Computed values

* KV4O8 (space group C2/m, no. 12): r2SCAN+U mass density 4.22 g/cc, E_hull (compound itself excluded from the hull) 3 meV/atom
* OsReO4 (space group Cmmm): r2SCAN mass density 11.14 g/cc, atomisation energy per atom 5.76 eV/atom, total density of states (TDOS) at EF 0.288 per eV per atom
* VO(SO4) (space group P4/n): PBE mass density 2.74 g/cc, E_hull (compound itself excluded from the hull) 29 meV/atom, atomisation energy per atom 5.13 eV/atom; vs expt.: VO(SO4) (α, P4/n): density = 3.36 g/cm³ (powder, X-ray density)
* SrLaCoO4 (space group C2/m, no. 12): r2SCAN+U mass density 6.36 g/cc, E_hull (compound itself excluded from the hull) -18 meV/atom
* Mn3Be (space group Pm-3n, no. 223): PBE mass density 7.26 g/cc, E_hull (compound itself excluded from the hull) -1 meV/atom, atomisation energy per atom 3.96 eV/atom, total density of states (TDOS) at EF 0.80 per eV per atom
* NaLaMn2O6 (space group Imma, no. 74): PBE mass density 4.99 g/cc, E_hull (compound itself excluded from the hull) 262 meV/atom, atomisation energy per atom 5.11 eV/atom, total density of states (TDOS) at EF 0.16 per eV per atom
* FeGa2O3(PO4) (space group Cm, no. 8): r2SCAN+U mass density 4.53 g/cc, E_hull (compound itself excluded from the hull) 10 meV/atom
* Mn2GeIrO6 (space group R3): r2SCAN+U mass density 7.25 g/cc, total density of states (TDOS) at EF 0.281 per eV per atom
* TeClF5 (space group P-1): r2SCAN+D4 mass density 3.51 g/cc, E_hull (compound itself excluded from the hull) 7 meV/atom
* Th3P4-type Ti3N4: PBE mass density 5.16 g/cc, E_hull (compound itself excluded from the hull) 241 meV/atom, atomisation energy per atom 6.51 eV/atom
* LiLaTe2 (space group P3m1): PBE mass density 4.76 g/cc, E_hull (compound itself excluded from the hull) 35 meV/atom, atomisation energy per atom 4.03 eV/atom
* calcite-type FeBO3: r2SCAN mass density 4.26 g/cc, E_hull (compound itself excluded from the hull) 1 meV/atom, atomisation energy per atom 5.99 eV/atom; vs expt.: density = 4.28 g/cm³ (trigonal, 298 K, X-ray density)
* KGdSc4S6 (space group P-3m1, no. 164): r2SCAN mass density 3.92 g/cc, atomisation energy per atom 5.33 eV/atom, total density of states (TDOS) at EF 0.43 per eV per atom
* Na2IrO4 (space group P2/c, no. 13): r2SCAN mass density 4.92 g/cc, E_hull (compound itself excluded from the hull) 37 meV/atom, atomisation energy per atom 4.19 eV/atom
* LuMg2TaO6 (space group R3): r2SCAN mass density 7.28 g/cc, atomisation energy per atom 6.53 eV/atom
* ZrFeCo4 (space group F-43m, no. 216): r2SCAN mass density 8.32 g/cc, E_hull (compound itself excluded from the hull) 65 meV/atom, atomisation energy per atom 5.03 eV/atom, total density of states (TDOS) at EF 0.62 per eV per atom
* Sr2ZrGeO6 (space group P4/mbm, no. 127): r2SCAN mass density 5.80 g/cc, E_hull (compound itself excluded from the hull) 46 meV/atom, atomisation energy per atom 6.03 eV/atom
* Th2Re2O11 (space group I4/mmm, no. 139): r2SCAN mass density 7.10 g/cc, E_hull (compound itself excluded from the hull) 208 meV/atom, atomisation energy per atom 6.33 eV/atom
* Mn3Cr2O8 (space group C2/m, no. 12): r2SCAN mass density 4.77 g/cc, E_hull (compound itself excluded from the hull) 100 meV/atom, atomisation energy per atom 5.13 eV/atom, total density of states (TDOS) at EF 0.27 per eV per atom
* Sr2GeO4 (space group P21/m, no. 11): PBE mass density 4.48 g/cc, E_hull (compound itself excluded from the hull) 25 meV/atom, atomisation energy per atom 5.25 eV/atom
* NaCdOF (space group P4/nmm, no. 129): r2SCAN mass density 5.57 g/cc, E_hull (compound itself excluded from the hull) 39 meV/atom, atomisation energy per atom 3.53 eV/atom
* Rb2BaI4 (space group I-42d, no. 122): r2SCAN+rVV10 mass density 4.48 g/cc, E_hull (compound itself excluded from the hull) 0 meV/atom, atomisation energy per atom 3.27 eV/atom
* Cd2Mn3O8 (space group C2/m, no. 12): r2SCAN+rVV10 mass density 5.96 g/cc, E_hull (compound itself excluded from the hull) -33 meV/atom, atomisation energy per atom 4.66 eV/atom
* Na2B2TeO7 (space group C2/c, no. 15): r2SCAN mass density 4.47 g/cc, atomisation energy per atom 5.03 eV/atom
* elpasolite Rb2KScF6 (space group Fm-3m): r2SCAN mass density 3.34 g/cc, E_hull (compound itself excluded from the hull) 10 meV/atom, atomisation energy per atom 4.72 eV/atom
* FeOs2O6 (space group C2, no. 5): r2SCAN+U mass density 9.47 g/cc, total density of states (TDOS) at EF 0.09 per eV per atom
* Na5InS4 (space group Pmmn, no. 59): r2SCAN mass density 2.32 g/cc, atomisation energy per atom 3.18 eV/atom
* ScNiSi (space group P-62m, no. 189): r2SCAN mass density 4.99 g/cc, atomisation energy per atom 5.29 eV/atom, total density of states (TDOS) at EF 0.472 per eV per atom
* SrCaFe2O4 (space group I4/mmm, no. 139): r2SCAN+U+rVV10 mass density 4.84 g/cc, E_hull (compound itself excluded from the hull) 48 meV/atom
* LiOH (space group P63mc, no. 186): r2SCAN+rVV10 mass density 1.51 g/cc, E_hull (compound itself excluded from the hull) 99 meV/atom, atomisation energy per atom 3.84 eV/atom; vs expt.: LiOH (P4/nmm): density = 1430 kg/m³, cohesive energy = 1111.1 kJ/mol (standard enthalpy of atomisation at 298 K)
* P2NBr7 (space group Amm2, no. 38): r2SCAN+D4 mass density 3.01 g/cc, E_hull (compound itself excluded from the hull) 56 meV/atom
* Cs2KMoF6 (space group Fm-3m, no. 225): r2SCAN mass density 4.39 g/cc, E_hull (compound itself excluded from the hull) -59 meV/atom, atomisation energy per atom 4.26 eV/atom; vs expt.: density = 4.32 g/cm³ (elpasolite, powder)